Calculated properties

r2SCAN+rVV10 gives a surface O atom (bonded to 3 Hf; 3.9 Å below the adsorbate-free surface's top heavy atom) beside intact adsorbed Hf(NMe2)4 on amorphous HfO2 with 6.7 OH per nm² (coverage 0.84 per nm²) (remark: one small patch, and a learned potential made the glass; at best metastable, as a reacted form is lower; a bond of the surface opens) a shortest bond length O-Hf of 1.99 Å and a longest bond length O-Hf of 2.17 Å.